Computed values

## L12 TiRh$_3$(111), 8.8 Å thick film
r²SCAN results
workfunction: 4.70 eV

## 15R-zinc(II) sulfide(11$\bar{2}$0), 3.8 Å thick film
r²SCAN results
specific surface energy: 0.43 J m⁻²

## tetragonal AgZnAsO$_4$ (I$\bar{4}$, tetragonal)
r²SCAN+rVV10 results
remark: doubtful: it includes the strain energy of another functional's geometry
ΔH$_f$: -1.25 eV/atom

## orthorhombic CrRh$_2$(010) (Cmcm, orthorhombic), 6.8 Å thick film
LDA results
density of states within about 0.2 eV of the Fermi energy: 1.575 states/eV per atom

## rhombohedral Ti$_7$TaC$_4$ (R3m, rhombohedral), neutral interstitial nitrogen, calculated in a cell of 24 atoms
HSE06 results
density of states within about 0.4 eV of the Fermi energy: 0.349 states/eV per atom

## InBiSe2 (R-3m), (10-10) surface, 6.1 Å film
HISS+SOC results
remark: doubtful: it includes the strain energy of another functional's geometry
specific surface energy: 0.21 J m⁻²

## monoclinic Pt$_2$Cu$_3$ (C2/m, monoclinic), cobalt replacing platinum, sublattice concentration 1/12
MACE-MPA-0 (machine-learned potential) results
substitution energy E$_{sub}$: 0.59 eV

## triclinic Sn$_3$Si$_5$C$_6$Ge$_2$ (P1, triclinic), boron replacing carbon (site 4 of 6), sublattice concentration 1/12
r²SCAN results
remark: doubtful: it includes the strain energy of another functional's geometry
substitution energy E$_{sub}$: -0.67 eV

## tetragonal MgHfNi$_2$Bi$_2$(110) (I$\bar{4}$2d, tetragonal), 4.4 Å thick film
HSE06 results
calculated energy band gap: 0.50 eV

## Pd5Zn4Al (P4/mmm), (110) surface, 8.6 Å film
r²SCAN results
workfunction: 4.75 eV

## tetragonal La$_2$Au$_3$Ga$_5$ (P$\bar{4}$m2, tetragonal), neutral vacancy on the gallium sublattice (site 2 of 4), calculated in a cell of 30 atoms
r²SCAN results
density of states within about 0.4 eV of the Fermi energy: 0.453 states/eV per atom

## rhombohedral KCd$_4$As$_3$ (R$\bar{3}$m, rhombohedral), selenium replacing arsenic (8-fold site), sublattice concentration 1/12
MS-PBEl results
density of states within about 0.4 eV of the Fermi energy: 0.119 states/eV per atom

## Y3CoAl3Sn2 (P31m)
PBEsol results
density of states within about 0.4 eV of the Fermi energy: 0.414 states/eV per atom

## hexagonal BaAlGe (P6$_3$/mmc, hexagonal)
r²SCAN+SOC results
density of states within about 0.4 eV of the Fermi energy: 0.457 states/eV per atom

## monoclinic Ti$_5$Se$_8$ (C2/m, monoclinic), neutral interstitial boron, supercell of 26 atoms, under selenium-rich conditions
HSE06 results
remark: doubtful: it includes the strain energy of another functional's geometry
E$_f$: 2.39 eV

## tetragonal Y$_2$IrPd$_3$Ga$_4$ (P$\bar{4}$m2, tetragonal), silver replacing iridium, sublattice concentration 1/4
HSE06 results
substitution energy E$_{sub}$: 1.27 eV